Calculations on the aqueous conversion of [MnCl3(H2O)2]⁻ (trigonal bipyramidal, sextet) to [MnCl3(H2O)3]⁻ (octahedral, sextet) (water in the balanced reaction taken as liquid) with LC-ωPBE-D3(BJ)/SMD//B3LYP-D4 with no outer waters (remark: not checked against measurements) yield a Gibbs energy change under standard-state conditions at 25 °C of 19.3 kJ/mol. With r2SCAN-D4/SMD//B3LYP-D4 with no outer waters, we obtain for the aqueous conversion of [Ba(C6H5O7)(H2O)5]⁻ (distorted dodecahedral, singlet, ligand bound by 1 alcohol OH and 2 carboxyl O, protonated at coordinated alcohol O) to [Ba(C6H5O7)(H2O)6]⁻ (capped square antiprismatic, singlet, ligand bound by 1 alcohol OH and 2 carboxyl O, protonated at coordinated alcohol O) (balanced by liquid water; ligand, in any protonation state: citrate) (remark: not checked against measurements) a Gibbs energy change under standard-state conditions at 25 °C of 18.4 kJ/mol. With ωB97M-V/SMD//B3LYP-D4 with no outer waters, we obtain for the aqueous conversion of [GaF2(OH)(H2O)3] (octahedral, singlet) to [GaF2(OH)(H2O)] (tetrahedral, singlet) (water in the balanced reaction taken as liquid) (remark: not checked against measurements) a Gibbs energy change under standard-state conditions at 25 °C of -3.3 kJ/mol. With ωB97M-V/SMD//B3LYP-D4 with no outer waters, we obtain for the aqueous conversion of [Cu(OH)(H2O)5]²⁺ (octahedral, triplet) to [Cu(OH)(H2O)4]²⁺ (square pyramidal, triplet) (water in the balanced reaction taken as liquid) (remark: not checked against measurements; a ligand is largely a radical, so the oxidation state is only formal) a Gibbs energy change under standard-state conditions at 25 °C of 12.4 kJ/mol. With LC-ωPBE-D3(BJ)/SMD//B3LYP-D4 with no outer waters, we obtain for the aqueous conversion of [Mn(C6H4O2)(H2O)4] (octahedral, sextet, ligand bound by 2 phenolic O) to [Mn(C6H5O2)(OH)(H2O)2] (trigonal bipyramidal, sextet, ligand bound by 1 phenolic O and 1 phenolic OH, protonated at coordinated phenolic O) (balanced by liquid water; ligand, in any protonation state: catecholate) (remark: not checked against measurements) a Gibbs energy change under standard-state conditions at 25 °C of 12.3 kJ/mol. Calculations on the octahedral-to-trigonal-bipyramidal conversion of singlet [GaF4(H2O)2]⁻ into singlet [GaF4(H2O)]⁻ in water (water in the balanced reaction taken as liquid) with LC-ωPBE-D3(BJ)/SMD//B3LYP-D4 with no outer waters (remark: not checked against measurements) yield a Gibbs energy change under standard-state conditions at 25 °C of -10.8 kJ/mol. Calculations on the aqueous conversion of [Cu(C3H4N2)(OH)(H2O)3]⁺ (square pyramidal, doublet, ligand bound by 1 ring N, protonated at ring N) to [Cu(C3H4N2)(OH)(H2O)2]⁺ (square planar, doublet, ligand bound by 1 ring N, protonated at ring N) (balanced by liquid water; ligand, in any protonation state: pyrazole) with PBE0-D3(BJ)/SMD//B3LYP-D4 with no outer waters (remark: not checked against measurements) yield a Gibbs energy change under standard-state conditions at 25 °C of 2.8 kJ/mol. Calculations on the aqueous conversion of [MoO2(C2H3O2)(OH)(H2O)2] (distorted octahedral, singlet, ligand bound by 1 carboxyl O) to [MoO2(C2H3O2)(OH)] (trigonal bipyramidal, singlet, ligand bound by 2 carboxyl O) (balanced by liquid water; ligand, in any protonation state: acetate) with r2SCAN-D4/SMD//B3LYP-D4 with no outer waters (remark: not checked against measurements) yield a Gibbs energy change under standard-state conditions at 25 °C of 1.5 kJ/mol. Calculations on the aqueous conversion of [TeCl5]⁻ (distorted square pyramidal, singlet) to [TeCl5(H2O)]⁻ (octahedral, singlet) (water in the balanced reaction taken as liquid) with PBE0-D3(BJ)/SMD//B3LYP-D4 with no outer waters (remark: not checked against measurements) yield a Gibbs energy change under standard-state conditions at 25 °C of 8.0 kJ/mol. Calculations on the aqueous conversion of [Sn(C5H7O2)(OH)3(H2O)] (distorted octahedral, singlet, ligand bound by 2 carbonyl O) to [Sn(C5H7O2)(OH)3] (trigonal bipyramidal, singlet, ligand bound by 2 carbonyl O) (balanced by liquid water; ligand, in any protonation state: acetylacetonate) with LC-ωPBE-D3(BJ)/SMD//B3LYP-D4 with no outer waters (remark: not checked against measurements) yield a Gibbs energy change under standard-state conditions at 25 °C of 12.8 kJ/mol. Calculations on the aqueous conversion of [Zn(CH2N5)(H2O)5]⁺ (octahedral, singlet, ligand bound by 1 ring N) to [Zn(CH2N5)(H2O)3]⁺ (tetrahedral, singlet, ligand bound by 1 ring N) (balanced by liquid water; ligand, in any protonation state: 5-aminotetrazolate) with LC-ωPBE-D3(BJ)/SMD//B3LYP-D4 with no outer waters (remark: not checked against measurements) yield a Gibbs energy change under standard-state conditions at 25 °C of 8.8 kJ/mol. With LC-ωPBE-D3(BJ)/SMD//B3LYP-D4 with no outer waters, we obtain for the aqueous conversion of [Ge(C2H5O2)(OH)3] (tetrahedral, singlet, ligand bound by 1 alcohol O, protonated at alcohol O) to [Ge(C2H4O2)(OH)2] (tetrahedral, singlet, ligand bound by 2 alcohol O) (balanced by liquid water; ligand, in any protonation state: ethylene glycol) (remark: not checked against measurements) a Gibbs energy change under standard-state conditions at 25 °C of 5.5 kJ/mol. Calculations on the aqueous conversion of [Hf(C3H2O4)(H2O)6]²⁺ (square antiprismatic, singlet, ligand bound by 2 carboxyl O) to [Hf(C3H3O4)(OH)(H2O)4]²⁺ (pentagonal bipyramidal, singlet, ligand bound by 2 carboxyl O, protonated at carboxyl O) (balanced by liquid water; ligand, in any protonation state: malonate) with PBE0-D3(BJ)/SMD//B3LYP-D4 with no outer waters (remark: not checked against measurements) yield a Gibbs energy change under standard-state conditions at 25 °C of 2.9 kJ/mol. Calculations on the aqueous conversion of [Fe(C2H3O3)(H2O)4]²⁺ (octahedral, sextet, ligand bound by 1 alcohol O and 1 carboxyl O, protonated at carboxyl O) to [Fe(C2H3O3)(H2O)5]²⁺ (octahedral, sextet, ligand bound by 1 alcohol O, protonated at carboxyl O) (balanced by liquid water; ligand, in any protonation state: glycolate) with ωB97M-V/SMD//B3LYP-D4 with 12 explicit outer waters and a learned potential's vibrations (remark: not checked against measurements; unsure by about 10 kJ/mol) yield a Gibbs energy change under standard-state conditions at 25 °C of 17.0 kJ/mol. Calculations on the aqueous conversion of [WO2(C2H4O2)(OH)2(H2O)] (distorted octahedral, singlet, ligand bound by 1 carboxyl O, protonated at carboxyl O) to [WO2(C2H3O2)(OH)(H2O)] (octahedral, singlet, ligand bound by 2 carboxyl O) (balanced by liquid water; ligand, in any protonation state: acetate) with ωB97M-V/SMD//B3LYP-D4 with no outer waters (remark: not checked against measurements) yield a Gibbs energy change under standard-state conditions at 25 °C of -1.4 kJ/mol. Calculations on the aqueous conversion of [Ce(NH3)(OH)(H2O)6]²⁺ (distorted square antiprismatic, doublet) to [Ce(NH3)(OH)(H2O)4]²⁺ (octahedral, doublet) (water in the balanced reaction taken as liquid) with r2SCAN-D4/SMD//B3LYP-D4 with no outer waters (remark: not checked against measurements; Ce's f orbital was held fixed, which can move it by several kJ/mol) yield a Gibbs energy change under standard-state conditions at 25 °C of 7.6 kJ/mol.